tetragonal (P42/nmc) Hf0.5Zr0.5O2 with Er on 18.8% of the cation sites and compensating vacancies on 4.69% of the O sites, stress-free, one quasi-random Hf13Zr13Er6O61 cell
functional: r2SCAN+rVV10
remark: the tetragonal cell is distorted, and is tetragonal only on average; nearer to cubic than to tetragonal
density (ρ): 8.449 g/cm³
effective phonon frequency of the polar modes: 256 cm⁻¹

amorphous In-Ga-Zn-O (In:Ga:Zn = 2:1:3), O atom (bonded to 2 In and 2 Zn at 1.98 to 2.21 Å) (the lower in coupling of 2 such), defect-free, melt-quenched sample 2
functional: LAK on r2SCAN geometries
remark: such values missed their lab check; a learned potential made the glass
oxygen-17 quadrupolar coupling C_Q: -2.12 MHz

6.25 cat.% La + 6.25 cat.% Al co-doped tetragonal HfO₂ (P42/nmc) with compensating O vacancies on 3.12% of O sites, fully relaxed Hf₂₈La₂Al₂O₆₂ supercell, one special quasi-random structure
functional: HSE06 on r2SCAN+rVV10 geometries
remark: not checked against measurements; the polar phase is strongly distorted; the tetragonal cell is distorted, and is tetragonal only on average
HOMO energy relative to the polar Pca2_1 phase, anion-aligned: -0.18 eV
conduction band minimum relative to that of the polar Pca21 phase (aligned at the anions): 0.20 eV

Cl_O in amorphous In-Ga-Zn-O (In:Ga:Zn = 4:2:3), mean over sites, EF = E_CBM, vs. ½Cl₂ and ½O₂
functional: r²SCAN
remark: a learned potential made the glass; not checked against measurements; some of its traps are shallow in r2SCAN, and may ionise in a larger cell
charged-state formation energy (q = -1): 3.69 eV

gas-phase dissociative electron attachment e⁻ + imidazole → C3H3N2⁻ (SMILES C1=CN=C[N]1) + H
functional: CCSD(T)//ωB97X-D3(BJ)
remark: not checked against measurements
thermochemical threshold at 0 K: 1.48 eV

reaction Ni(Cp)* + H* → Ni* + CpH* on Al/Ni-terminated NiAl(110)
functional: r2SCAN+rVV10//rev-vdW-DF2
remark: the same calculation in rev-vdW-DF2 missed its lab check; the saddle is only one stage's, and another may be higher; DFT didn't follow the whole path
activation energy Ea (reference: reactants adsorbed separately): 2.86 eV

TaN (P6̄m2), O interstitial, most favorable position, O surrounded by 3 Ta and 6 N atoms, with respect to O in gaseous O₂
functional: r2SCAN+rVV10 on rescaled r2SCAN geometries
remark: not checked against measurements
solution energy without ZPE correction: 0.04 eV
ZPE-corrected solution energy (ZPE from r2SCAN): 0.13 eV

the gas-phase reaction Al(CH3)3 + SiH3NHSiH3 → Al(N(SiH3)2)(CH3)2 + CH4, second reactant: a molecular model of an imide bridge; surface modeled: silicon nitride
functional: transition-state theory with Eckart tunneling on ωB97M-V//ωB97X-D3(BJ)
remark: not checked against measurements
log10 of the high-pressure-limit rate constant (cm³ molecule⁻¹ s⁻¹) at 100 °C: -17.7
log10 of the high-pressure-limit rate constant (cm³ molecule⁻¹ s⁻¹) at 200 °C: -17.2
log10 of the high-pressure-limit rate constant (cm³ molecule⁻¹ s⁻¹) at 300 °C: -16.9
log10 of the high-pressure-limit rate constant (cm³ molecule⁻¹ s⁻¹) at 400 °C: -16.5

ZrCo₃B₂ (P6/mmm), geometry optimized at the r²SCAN level
functional: r2SCAN with spin–orbit coupling + Boltzmann transport with a constant relaxation time
remark: the same calculation in r2SCAN missed its lab check on Hall coefficients for a constant mean free path; the lattice has imaginary phonons at 295 K in one or more functionals; the mean Hall coefficient's sign depends on the scattering that is assumed; so anisotropic that a polycrystal's value can lie far from the mean
ordinary Hall coefficient for B ∥ a and ωcτ ≪ 1 at 295 K (RH < 0 for electrons): 1.31 ×10⁻¹⁰ m³/C
normal Hall coefficient at 295 K in a weak magnetic field parallel to c (negative for n-type conduction): -2.15 ×10⁻¹⁰ m³/C
direction-averaged initial slope dρ_H/dB of the ordinary Hall resistivity at 295 K (negative if electron-like): 0.160 ×10⁻¹⁰ m³/C

two-atom system of uncharged Cl and Hg in free space, energies in the center-of-mass system, classical scattering by the repulsive branch of the lowest state identified
functional: scalar-relativistic Hartree-Fock
remark: not checked against measurements
momentum-transfer cross section at 100 eV: 4.43 Å²
momentum-transfer cross section at 300 eV: 2.73 Å²
momentum-transfer cross section at 1000 eV: 1.49 Å²
momentum-transfer cross section at 3000 eV: 0.760 Å²

SiFN(CH3)2 adsorbed on Si-terminated tetragonal MoSi2(112)
functional: rev-vdW-DF2
remark: the surface itself rearranges
minimum adsorbate–surface N–Si distance: 1.92 angstrom
shortest Si-Si bond length at the adsorbate/surface interface: 2.39 angstrom
minimum adsorbate–surface Si–Mo distance: 2.55 angstrom
longest C-N bond length in the adsorbate: 1.49 angstrom
d_N–Si of the adsorbed species: 1.93 angstrom
d_Si–F of the adsorbed species: 1.64 angstrom

amorphous oxide of Ga and Zn in the atomic ratio 5:1, Ga atom (bonded to 5 O; 3.81 Å from the defect) at interstitial H (charge -1; as H on metal; nearest metals Ga at 1.6 Å, Ga at 2.4 Å, Ga at 2.9 Å, Ga at 3.0 Å and Zn at 3.1 Å)
functional: r²SCAN
remark: not checked against measurements; a learned potential made the glass; usually not the lowest form at this charge; without the cell's charged background, about 0.2 eV higher per unit of positive charge; with the core hole its sign may differ
Ga 1s XPS binding energy shift (initial-state approximation) referenced to the mean of all Ga sites in the defect-free film: 0.02 eV
initial-state gallium 1s core-electron binding energy minus that of the same atom without the defect: 0.01 eV

4H-SiC (P63mc), F on C's site, on the quasi-cubic site of C, net spin 1 μB at charge +2 and 0 μB at charge +1
functional: DD-r2SCAN + one-dimensional multiphonon theory with HSE06 coupling
remark: one charge is never the lowest (negative U); from an extrapolated curve; such values missed their lab check badly, and real capture can be far faster
direct multiphonon hole capture cross-section at 300 K, charge state +1: 6.8e-18 cm²

gaseous SiCl(NCO), name: chloro(isocyanato)silicon
functional: ωB97M-V without VV10//ωB97X-D3(BJ)
net dipole moment: 1.06 D

Si(111) with a full monolayer of atomic H in atop positions, ordered monolayer of the alkene C10H20 (Si-H* + R-CH=CH2 → Si-CH2CH2R*, R = octyl), 5.21 molecules/nm², 2 per cell
functional: rev-vdW-DF2
number of gauche defects in the tails: 0 per cell
average number of bonds between adsorbate and surface, Nb: 1 per molecule
mean bonding distance between carbon in the molecule and silicon in the surface: 1.92 angstrom

unsupported (110) nanosheet comprising 6 cationic layers of t-Hf₀.₅Zr₀.₅O₂ (P42/nmc), orientation given for a 3.6 Å × 3.6 Å × 5.2 Å cell, alternating hafnium and zirconium planes, biaxial strain ε = -1.5%, bare surfaces
functional: r2SCAN+rVV10
remark: not checked against measurements
energy of the equally strained parent crystal relative to the unstrained bulk monoclinic (P21/c) phase: 117.2 meV per cation

the reaction Rh(EtCp)(chd)(g) + 39/2 O3(g) → Rh(s) + C6H6(g) + 7 CO2(g) + 39/2 O2(g) + 11/2 H2O(g), chd: 1,3-cyclohexadiene
functional: optB88-vdW//rev-vdW-DF2
remark: this method missed its lab check, putting depositions too far uphill
ΔE_elec of reaction: -67.44 eV
ΔG_rxn (200 °C, each gas at 1 bar): -75.85 eV
ΔG_rxn (300 °C, each gas at 1 bar): -77.67 eV
ΔG_rxn (400 °C, each gas at 1 bar): -79.44 eV

Ir (Fm-3m), free-standing 0.77 nm thick (100) film, 4 atomic layers, with 6.7 Cl atoms/nm² adsorbed in an ordered layer on the top face
functional: r²SCAN
remark: this method missed its lab check on elements' work functions
average work function of the top and bottom surfaces: 5.53 eV

gaseous GaBr3, name: gallium tribromide
functional: ωB97M-V//ωB97X-D3(BJ)
proportion of Br 4p character in the vertically ionised molecular orbital: 99 %
rms radius of the hole orbital for vertical ionization: 2.1 angstrom

uncovered amorphous HfO₂ surface, etch step *HfBr3 + HBr(g) → *HfBr3-Br + H (on 1 O) (HBr splitting its H-Br bond; once the site has reacted with 3 HBr), 1.19 nm² supercell
functional: ωB97M-V//r2SCAN+rVV10
remark: not checked against measurements; one patch of a glass that a learned potential made
ΔE_ads before reaction (negative if bound): -0.29 eV

F(ads) on Mo(111)
functional: detailed balance with unit sticking on rev-vdW-DF2
remark: this method missed its lab check on binding energies
desorption rate constant at 200 °C, log10(k/s⁻¹): -42.5
desorption rate constant at 300 °C, log10(k/s⁻¹): -32.6
desorption rate constant at 400 °C, log10(k/s⁻¹): -25.7

lone bismuth adatom on suspended monolayer 1H-WSe₂ with one oxygen dopant replacing an Se atom of the upper face
functional: RPBE on r2SCAN+rVV10 geometries
remark: the same calculation in r2SCAN+rVV10 missed its lab check
binding energy at the most stable site, relative to the free atom (positive = bound): -0.09 eV
relative energy of the permeation transition state (reference: isolated atom): 6.56 eV
energy at the most stable site relative to an adatom on the pristine sheet: 0.03 eV
energy relative to an adatom on the pristine sheet at the transition state for passing through: 6.50 eV

amorphous oxide of Ga and Zn in the atomic ratio 1:2, Ga atom (neighbours O at 1.83, 1.84 and 1.84 Å; H at 1.68 Å; nearest metal Zn at 3.01 Å; 1.68 Å from the defect) at an O vacancy holding one H (charge -1; as H on metal; the missing O was bonded to 2 Ga and 1 Zn; nearest metals Zn at 1.6 Å, Ga at 1.8 Å, Zn at 3.0 Å, Ga at 3.2 Å and Zn at 3.3 Å)
functional: LAK ΔSCF on r2SCAN geometries
remark: not checked against measurements; a learned potential made the glass; metals trap two of the electrons, and in HSE06 such forms are almost never as stable as charge +1; without the cell's charged background, about 0.2 eV higher per unit of positive charge
Ga 2p binding energy relative to the average for gallium in the defect-free film: 0.65 eV

zinc-blende AlP (F4̄3m), F dopant on a P site, defect charge +2, F in a relaxed off-site position, scattering by free carriers excluded, 1e20 defects per cm³
functional: r2SCAN + T-matrix and Boltzmann transport
remark: this method missed its lab check on dopants that give free carriers; the defect's scattering is probably a little low
κ_lat at 300 K with boundary scattering (L = 20 nm): 9.55 W/mK
κ_lat at 300 K with boundary scattering (L = 100 nm): 17.0 W/mK
κ_lat at 300 K with boundary scattering (L = 1000 nm): 27.0 W/mK

two-atom system of uncharged Si and Ti in free space, different orbitals for different spins, lowest state found
functional: scalar-relativistic r2SCAN
⟨S**2⟩ at r = 0.45 Å: 2.01
⟨S**2⟩ at r = 0.5 Å: 2.01
⟨S**2⟩ at r = 0.6 Å: 2.01
⟨S**2⟩ at r = 0.7 Å: 2.01
⟨S**2⟩ at r = 0.8 Å: 6.03
⟨S**2⟩ at r = 0.9 Å: 2.79

Rh(CH₂CHCH₂)* → Rh(CH₂CHCH)* + H* on Al/Rh-terminated RhAl(110)
functional: optB88-vdW//rev-vdW-DF2
remark: the same calculation in rev-vdW-DF2 missed its lab check
intrinsic activation energy of the surface step, from the adsorbed reactant: 0.87 eV

F atom adsorbed on the surface of a freestanding 1T-HfSe₂ monolayer
functional: HSE06
stable charge state at midgap Fermi level: -1 e
highest stable charge state: 0.00 e
lower limit of the stable charge-state range: -1 e

HfI⁻ formation by electron attachment to gas-phase HfOI with loss of a neutral oxygen atom
functional: CCSD(T)//ωB97X-D3(BJ)
remark: not checked against measurements
thermochemical threshold at 0 K: 6.78 eV

zinc-blende GaAs, vacant Ga site, charge 0, spin 3/2, about C3v symmetry, nucleus: Ga with 4 As at 2.45 to 2.46 Å, 6.19 Å from the atom with the most spin, mean of 3 alike
functional: r2SCAN on HSE06 geometries
remark: rough, as it's sensitive to the k-mesh; the isotropic part lacks core polarization; in a test radical the isotropic part was over 25% off the all-electron value
isotropic hyperfine parameter a(⁶⁹Ga): 5.97 MHz
axial hyperfine coupling constant b of ⁶⁹Ga (with A∥ = a + 2b): 1.12 MHz

free-standing (0001) film of 4 cation layers cut from layered hexagonal (P63/mmc) AlN, hkl relative to a 3.3 Å × 3.3 Å × 4.1 Å cell, unpassivated
functional: PBEsol on r2SCAN+rVV10 geometries
remark: not checked against measurements
surface energy (mean of both faces): 0.96 J/m²
ΔE vs. bulk WZ (P63mc): 463.3 meV per cation
energy of the crystal that it was cut from relative to the bulk wurtzite (P63mc) phase: 183.6 meV per cation
absolute difference in E_vac between the top and bottom surfaces: 0.00 eV

CH₃C(CH)C(CH₃)CHO on Ru(101̄5)
functional: RPBE//rev-vdW-DF2
remark: the same calculation in rev-vdW-DF2 missed its lab check
formation energy relative to CH₄(g), H₂O(g) and H₂(g): 6.67 eV

amorphous HfO2 on monolayer WS2, O atom (bonded to 3 Hf at 2.03 to 2.10 Å; 6.3 Å into the amorphous HfO2 from the interface) in a stack
functional: r2SCAN ΔSCF on HSE06+D3(BJ) geometries
remark: atoms' shifts narrowly missed their lab check; one small model of the interface
oxygen 1s binding energy minus its average over the interior of the amorphous HfO₂ layer: -0.02 eV